rhombohedral Pt3SO5 (space group R3) by RPA@r2SCAN → formation energy referenced to the P-3m1 phases of PtO2 and PtS2 47.23 meV/atom